Computed values

MEAM (force field) predicts that Mn3Ni in P63/mmc has a Voigt–Reuss–Hill shear modulus of 46.85 GPa, a modulus of elasticity (Hill average) of 127.0 GPa, a C11 of 210.1 GPa, a C12 of 122.4 GPa, a C13 of 105.9 GPa and a C33 of 229.0 GPa.
PBEsol predicts that neutral Ge_Te (site 2 of 2) in Y8GaGe3Te4 in R-3m (pure-element reservoirs, 32-atom supercell) has a formation enthalpy of 2.15 eV.
WC gives Ag4In4Se3S5 in P1 (remark: doubtful: it includes the strain energy of another functional's geometry) a mixing energy relative to AgInS2 and AgInSe2 in the Pna21 structure of 1.688 meV atom⁻¹.
TASK predicts that AuSn(001) in Pnma (11.1 Å thick) (remark: doubtful) has a DOS within ~0.2 eV of E_F of 0.444 states/eV per atom.
PBEsol predicts that the (100) surface of SrMoNiP2 in I-4m2 (7.8 Å film) has a DOS within ~0.2 eV of E_F of 0.554 states/eV per atom.
rev-vdW-DF2 gives W2Mo3S6Se4 in Cm a volume per atom of 19.0 Å^3/atom.
r2SCAN predicts that the (100) surface of CoNi3Al3 in Imm2 (6.6 Å film) has an average nearest-neighbor distance of 2.413 Å, a film thickness t from the outermost nuclear positions of 5.667 Å and a minimum atomic pair distance r_min of 2.338 Å.
HSE06 gives K2Y2Si2SeS7 in P1 a crystal density of 2.868 g/cc, an average nearest-neighbor distance of 2.377 Å, a lattice parameter a of 6.446 Å, a b of 6.637 Å, a lattice parameter c of 8.683 Å and an average nearest-neighbor distance for sulfur atoms of 2.114 Å.
optB86b-vdW predicts that neutral V_Zn (site 4 of 5) in Mg3Zn5O8 in R3m (48 atoms per supercell) (remark: doubtful: the moment doesn't fit the electron count, so bands are partly filled on this k-mesh) has a total magnetization of the cell of 1.751 Bohr magnetons and a largest atomic spin magnetic moment of 0.304 Bohr magnetons.
SG4 gives P_N (site 2 of 2) in Zr8Al4CN3 in P-3m1 (substitution level 1/9) a DOS within ~0.4 eV of E_F of 0.381 states/eV per atom.
r2SCAN-L gives neutral La_Sc in La2Sc2Ge2N in I4/mmm (35 atoms per supercell) a DOS within ~0.4 eV of E_F of 0.616 states/eV per atom.
MACE-MPA-0 (machine-learned potential) gives LaIrAl2 in Cmcm (remark: without LO-TO splitting) a highest phonon wavenumber at q = 0 (without LO–TO splitting) of 321 cm⁻¹.
PBEsol predicts that PtGaSi in P4/nmm has a DOS within ~0.4 eV of E_F of 0.313 states/eV per atom.
PBEsol+DMFT gives MnPdS2(11-20) in R-3m (4.7 Å thick) a long-time d-shell moment in the paramagnet (maximum over sites) of 4.038 Bohr magnetons and a largest equal-time local magnetic moment of any d shell of 4.144 Bohr magnetons.
r2SCAN+rVV10 gives NiI3 in R-3 a net magnetization of 0.25 Bohr magnetons per atom.
r2SCAN predicts that Sb_Se in Hg2SeTe in P-4m2 (substitution level 1/8) has a lattice parameter a of 4.509 Å, a lattice parameter c of 12.87 Å, an average distance from the dopant site to its 4 nearest neighbors of 2.717 Å and a lattice volume change on a per-atom basis of 0.763 %.
r2SCAN+SOC gives YGa4(100) in Imma (6.6 Å thick) (remark: doubtful: it includes the strain energy of another functional's geometry) a surface energy per unit area of 0.86 J/m².
HSE06 gives UCuGe(11-20) in P-6m2 (4.1 Å thick) a calculated E_g of 0.00 eV.
r2SCAN gives LuLaO2 in R-3m a volume per atom of 15.0 Å^3/atom.
PET-MAD-S 1.6 (machine-learned potential) predicts that neutral Mg_i in MgLa2Au3Ga4 in P-4m2 (pure-element reservoirs, 30-atom supercell) has a formation enthalpy of 2.30 eV.
PBEsol predicts that As_Zn in stannite Cu2ZnSiTe4 in I-42m (substitution level 1/4) (remark: doubtful) has a total magnetization of the cell of 0.144 Bohr magnetons and a largest atomic spin magnetic moment of 0.037 Bohr magnetons.
HSE06 gives Hf5MoRu4(101) in P4/mmm (9.5 Å thick) a calculated E_g of 0.00 eV.
PBEsol predicts that neutral V_Ir in ScIr2In in P4/mmm (32 atoms per supercell) has a DOS within ~0.4 eV of E_F of 0.294 states/eV per atom.
r2SCAN predicts that La_Nd in NdBi2O4I in P4/mmm (substitution level 1/4) has a DOS within ~0.4 eV of E_F of 0.058 states/eV per atom, a spin polarization P close to the Fermi level of 99.02 %, a total magnetization of the cell of 9 Bohr magnetons and a largest atomic spin magnetic moment of 2.675 Bohr magnetons.